Calculated properties

crystal, symmetry, functional, result
C4H7NO2S, P212121, hybrid DFT (HSE06), calculated min. direct gap 5.93 eV; calculated SOC-corrected band gap 5.85 eV
UPb2Tl2Se6, C2/m, hybrid DFT (HSE06), calculated min. direct gap 1.90 eV; calculated SOC-corrected band gap 1.50 eV; calculated spin-orbit-corrected direct band-gap energy 1.62 eV
Sr3N2, Ia-3, hybrid DFT (HSE06), calculated min. direct gap 1.21 eV; calculated SOC-corrected band gap 1.19 eV
C4H8BNaO4, C2/c, GW (G0W0 from r²SCAN), calculated min. direct gap 8.25 eV; quasiparticle weight at the valence band maximum 0.83; QP weight at the CBM 0.88
Pd(O2)F2, P-1, hybrid DFT (HSE06), calculated min. direct gap 2.21 eV; calculated SOC-corrected band gap 2.16 eV
C9H9Br3N2O3, P-1, hybrid DFT (HSE06), calculated min. direct gap 4.36 eV; calculated SOC-corrected band gap 4.27 eV
ZnK3RbSb2, P63/mmc, hybrid DFT (HSE06), calculated min. direct gap 1.59 eV; calculated SOC-corrected band gap 1.42 eV; calculated spin-orbit-corrected direct band-gap energy 1.42 eV
CuMgP, F-43m, hybrid DFT (HSE06), calculated min. direct gap 1.78 eV; calculated SOC-corrected band gap 1.54 eV
Ru2CaO6, Pnma, DFT (r2SCAN), calculated min. direct gap 0.41 eV
HfNiSr2S5, Cmc21, hybrid DFT (HSE06), calculated min. direct gap 1.41 eV; calculated SOC-corrected band gap 1.30 eV
LiSr3OsO6, R-3c, hybrid DFT (HSE06), calculated min. direct gap 2.76 eV
C10H17O2PS, C2, r²SCAN+rVV10, calculated min. direct gap 5.20 eV
Zn3Mn2O7, Cmc21, hybrid DFT (HSE06), calculated min. direct gap 2.08 eV
C11H17CdCl2N3, P-1, hybrid DFT (HSE06), calculated min. direct gap 3.56 eV; calculated SOC-corrected band gap 3.56 eV
SrNF, C2/m, DFT (r2SCAN), calculated min. direct gap 1.26 eV
Mo2AcCsO7, P4/mmm, r²SCAN+U, calculated min. direct gap 1.65 eV; calculated SOC-corrected band gap 1.50 eV
Ti2NaCl6, C2/m, r²SCAN+U, calculated min. direct gap 0.61 eV
SnAgCsF6, P312, hybrid DFT (HSE06), calculated min. direct gap 4.64 eV; calculated SOC-corrected band gap 4.52 eV; calculated spin-orbit-corrected direct band-gap energy 4.52 eV
PuP4O12, P-1, hybrid DFT (HSE06), calculated min. direct gap 3.34 eV
HgNaFrF6, P312, DFT (r2SCAN), calculated min. direct gap 1.25 eV; calculated SOC-corrected band gap 1.13 eV
BaAg2RuCl8, P-1, r²SCAN+rVV10, calculated min. direct gap 0.23 eV
Mn2MoP12, C2/c, hybrid DFT (HSE06), calculated min. direct gap 1.15 eV; calculated SOC-corrected band gap 0.75 eV
Rh2CoLi2O6, C2/m, r²SCAN+U, calculated min. direct gap 0.66 eV
UCe2S5, Pnma, hybrid DFT (HSE06), calculated min. direct gap 1.49 eV